DFT results

Q: What does r2SCAN+rVV10 give for Tl2Ag3InTe4 (P-3m1)?
A: The ρ is 7.47 g/cc, the formation energy with respect to competing phases is 41 meV/atom, the cohesive energy is 2.94 eV atom⁻¹ and the D(EF) is 0.02 per eV per atom.